First-principles data

| Crystal | Space group | System | Functional | Remark | Formation energy [eV] |
|---|---|---|---|---|---|
| tetragonal Mo5 Pt4 | I4/mmm, tetragonal | neutral V_Mo (next to 6 Mo and 6 Pt), in the molybdenum-rich limit, using a cell of 27 atoms | r2SCAN+SOC | doubtful: it includes the strain energy of another functional's geometry | 2.15 |
| tetragonal Mn1 Ni5 Sb1 | P4/mmm, tetragonal | neutral V_Sb, 28-atom supercell, referenced to the pure elements | PET-OMat-S (machine-learned potential) | - | 3.17 |